Q: What does r2SCAN meta-GGA give for BaW2O4(PO4)2 (P21/c)?
A: The hole effective mass along [010] is 11 m₀, the valence-band hole effective mass at an angle of 19° to the reciprocal axis a* is 14 m₀ and the valence-band hole effective mass at an angle of 19° to c is 23 m₀.

Task: estimate the r2SCAN meta-GGA result for CaFe3N3 (P21/m).
Answer: hole effective mass along [010] 0.83 m₀, m*_h (7° off [101]) 3.0 m₀ and m*_h (7° off [10−1]) 20 m₀

Task: estimate the r²SCAN+rVV10 result for RbFeZrSe3 (P21/m).
Answer: hole effective mass along [010] 4.8 m₀ and m_h at 2° to [100] 6.2 m₀

Q: What does r²SCAN+rVV10 give for TcI2F2 (Immm)?
A: The hole effective mass along [010] is 0.91 m₀, the hole mass along the a-axis is 2.8 m₀ and the m_h* along c is 6.7 m₀.

Task: estimate the r²SCAN+rVV10 result for RbCeZnSe3 (Cmcm).
Answer: hole mass along the a-axis 20 m₀

Task: estimate the r²SCAN+rVV10 result for C20H11F2NO2 (P-1).
Answer: m*_h (13° off [01−1]) 4.0 m₀, m_h at 20° to [100] 20 m₀ and m*_h (16° off [1−1−1]) 36 m₀

Q: What does r²SCAN+rVV10 give for NaSr3Cl7 (Cmcm)?
A: The hole effective mass along [010] is 0.59 m₀ and the m_h* along c is 11 m₀.

Q: What does r²SCAN+rVV10 give for UO2(H2AsO4)2·H2O (C2/c)?
A: The valence-band hole effective mass at an angle of 2° to c is 4.0 m₀, the valence-band hole effective mass at an angle of 2° to the reciprocal axis a* is 9.8 m₀ and the hole effective mass along [010] is 26 m₀.

Task: estimate the r²SCAN+rVV10 result for CsK2TlBr6 (R3).
Answer: ab-plane hole mass 17 m₀ and m_h* along c 13 m₀

Q: What does r²SCAN+rVV10 give for NaInGa2I4 (P2/m)?
A: The m*_h (8° off [101]) is 0.22 m₀ and the m_h* perpendicular to that direction is 0.21 m₀.

Task: estimate the r2SCAN meta-GGA result for Zn4MnSe4S (Imm2).
Answer: hole effective mass along [010] 0.49 m₀, m_h* along c 1.1 m₀ and hole mass along the a-axis 5.7 m₀

Task: estimate the r2SCAN meta-GGA result for LaAl(PO4)2 (P-3).
Answer: ab-plane hole mass 3.5 m₀ and m_h* along c 2.6 m₀

Task: estimate the r²SCAN+rVV10 result for delta-Cd(IO3)2.
Answer: hole effective mass along [010] 2.1 m₀, m_h* along c 2.2 m₀ and hole mass along the a-axis 15 m₀

Q: What does r2SCAN meta-GGA give for RbAlMo2O8 (P-3m1)?
A: The ab-plane hole mass is 2.1 m₀ and the m_h* along c is 40 m₀.

Q: What does r²SCAN+rVV10 give for CdGa4Sb4S (R3m)?
A: The ab-plane hole mass is 0.28 m₀ and the m_h* along c is 5.2 m₀.

Task: estimate the r2SCAN meta-GGA result for stillwellite-type PbBPO5.
Answer: ab-plane hole mass 23 m₀ and m_h* along c 0.79 m₀